Simulation summary

Task: estimate the DFT (LDA) result for triclinic C10H6Br2AgI4N2 [P-1, No. 2] (at 1 GPa).
Answer: volume 16.0 Å³ per atom

Task: estimate the vdW-DF-cx result for cubic K2VBr6 [Fm-3m, No. 225] (spins ferromagnetic).
Answer: net moment 0.11 μB per atom

Task: estimate the DFT-r2SCAN result for hexagonal SrAuAs [P-6m2, No. 187] (+2.4% biaxial strain in the (0001) plane).
Answer: density of states within about 0.2 eV of the Fermi level 0.034 states/eV per atom and mean in-plane stress, positive in tension 4.147 GPa

Q: What does HISS give for tetragonal MnFe2Al [P4/mmm, No. 123]?
A: The density of states within about 0.2 eV of the Fermi level is 0.319 states/eV per atom, the spin polarisation near the Fermi level is -17.44 % and the largest spin moment on one atom is 4.060 μB.

Task: estimate the DFT-PBEsol result for rhombohedral KGdTe2 [R-3m, No. 166] (+1% uniaxial strain along [1-100]).
Answer: largest spin moment on one atom 6.954 μB, energy relative to the unstrained cell 0.449 meV/atom and uniaxial stress, positive in tension 0.414 GPa

Q: What does DFT-PBEsol give for a sheet of CoCrS2Br2 (+2% uniaxial strain along a shortest lattice vector, other dimensions held)?
A: The electron affinity is 5.51 eV.

Task: estimate the AM05 result for cubic NbMn2Ga [Fm-3m, No. 225] (spins alternating (111) planes).
Answer: density of states within about 0.4 eV of the Fermi level 1.381 states/eV per atom and largest spin moment on one atom 0.000 μB

Q: What does DFT-r2SCAN give for tetragonal MgZn4S4Te [I-4m2, No. 119]?
A: The hole mass (harmonic mean over directions) is 0.490 m_e.

Q: What does optPBE-vdW give for rhombohedral FeBi2PbO6 [R3, No. 146] (R3 order with 42% unlike pairs) (remark: doubtful: it includes the strain energy of another functional's geometry)?
A: The energy relative to the R3 order with 100% unlike pairs is -17.91 meV/atom.

Q: What does DFT-PBEsol give for tetragonal Sc2In [I4/mmm, No. 139]?
A: The calculated band gap is 0.00 eV.

Q: What does DD-r²SCANH give for C18H12N4 [P-1] (+3% biaxial strain in the (001) plane, other dimensions held)?
A: The calculated band gap is 3.44 eV.

Q: What does HSE12 give for trigonal NbW3Se7Te [P3m1, No. 156] (+3% uniaxial strain along [1-100])?
A: The density of states within about 0.4 eV of the Fermi level is 0.169 states/eV per atom.